DFT results

Calculations on the (01-12) face of rhombohedral NiVF₆ (nickel vanadium fluoride) [R-3] with band alignment (HSE06, as a correction to r2SCAN+rVV10) (remark: about 0.6 eV more on a face of like energy) yield a barrier for holes from CdTe by HSE06 at the most stable face of 3.43 eV. Calculations on the (20-1) face of monoclinic TlCr₃S₅ (thallium chromium sulfide) [C2/m] with band alignment (HSE06, as a correction to r2SCAN+rVV10) (remark: about 0.5 eV more on a face of like energy) yield a barrier for holes from CdTe by HSE06 at the most stable face of -0.41 eV.